First-principles data

2H-WSSe (P63mc), Cl substituting for S, 1 in 8 by PBE+D3(BJ) (remark: doubtful) => total spin magnetic moment of the cell 0.182 μB, largest single-site spin moment (m_max) 0.039 μB
gamma-HMnO2, substitutional Zn impurity at the Mn site, 25% Zn by GGA-PBEsol (remark: not the ground state; doubtful: the moment doesn't fit the electron count, so bands are partly filled on this k-mesh) => total spin magnetic moment of the cell 9.678 μB, largest single-site spin moment (m_max) 3.654 μB
GeSiO4 (C2), N substituting for O (site 2 of 5), 12.5% N by PBE+D3 => total spin magnetic moment of the cell 1 μB, largest single-site spin moment (m_max) 0.689 μB
CaFCl (P6_3/mmc), neutral missing Ca atom, 24-atom cell by RPBE => total spin magnetic moment of the cell 2 μB, largest single-site spin moment (m_max) 0.172 μB
Mg4AsBr3Cl2 (P-62m), substitutional Cu impurity at the Mg site (next to 2 As and 3 Br), 12.5% Cu by GGA-PBEsol (remark: doubtful) => total spin magnetic moment of the cell 0.998 μB
HfZrGe2O8 (I-4), neutral Ge vacancy (site 1 of 2), 24-atom cell by DFT-LDA => total spin magnetic moment of the cell 4 μB, largest single-site spin moment (m_max) 0.656 μB
paraelectric SbSI, substitutional Sn impurity at the Sb site, 1 in 8 by DFT-LDA (remark: doubtful: the moment doesn't fit the electron count, so bands are partly filled on this k-mesh) => total spin magnetic moment of the cell 0.667 μB, largest single-site spin moment (m_max) 0.166 μB
MgZnO2 (P3m1), neutral missing Zn atom, 36-atom cell by GGA-PBEsol => total spin magnetic moment of the cell 2 μB, largest single-site spin moment (m_max) 0.240 μB
NbWCo4 (F-43m), substitutional Fe impurity at the W site, 1 in 4 by GGA-PBEsol (remark: doubtful) => total spin magnetic moment of the cell 10.59 μB
Zn2SnGeN4 (Pc), neutral missing N atom (site 4 of 4), 32-atom cell by HSEsol (remark: doubtful) => total spin magnetic moment of the cell 1 μB
YGaO3 (R32), neutral Ga vacancy, 40-atom cell by GGA-PBE => total spin magnetic moment of the cell 3.002 μB, largest single-site spin moment (m_max) 0.174 μB
InAlPAs (Pm), substitutional Sn impurity at the As site (site 2 of 3), 1 in 6 by r²SCAN (remark: doubtful: the moment doesn't fit the electron count, so bands are partly filled on this k-mesh) => total spin magnetic moment of the cell 0.778 μB, largest single-site spin moment (m_max) 0.172 μB